First-principles data

formula, space group, functional, remark, total magnetic moment per formula unit [μ_B], largest local moment [μ_B]
O1-CoO2, "P-3m1, no. 164", r2SCAN+rVV10//rev-vdW-DF2, has imaginary modes; open d shells are described poorly without a U; only collinear orders in a small cell were searched, 0.00, 0.94